hexagonal Ti2AlC [P63/mmc, No. 194], H(i) migration, excluding tunneling effects, slowest principal axis of D, parallel to [001] by r2SCAN+rVV10 + harmonic transition-state theory on rescaled r2SCAN geometries and vibrations (remark: not checked against measurements) → log10 of the diffusivity in m²/s (100 °C) -32.5, log10 of the diffusivity in m²/s (400 °C) -20.2, log10 of the diffusivity in m²/s (800 °C) -14.6, activation energy of diffusion (Arrhenius slope at 400 °C) 2.03 eV, log10 of the diffusion prefactor D0 in m²/s (400 °C) -5.0
cubic CoAl (cobalt monoaluminide) [Pm-3m, No. 221], C(i) migration by r2SCAN+rVV10 + harmonic transition-state theory on rescaled r2SCAN geometries and vibrations (remark: not checked against measurements; run without spin, though r2SCAN would give the crystal moments) → log10 of the diffusivity in m²/s (100 °C) -15.7, log10 of the diffusivity in m²/s (400 °C) -11.6, log10 of the diffusivity in m²/s (800 °C) -9.6, activation energy of diffusion (Arrhenius slope at 400 °C) 0.68 eV, log10 of the diffusion prefactor D0 in m²/s (400 °C) -6.4